DFT results

According to hybrid DFT (HSE06), Ge2 Pd1 Pt1 in #31 (biaxially strained by +1.5% in the (001) plane) has a V/N of 16 Å³ per atom.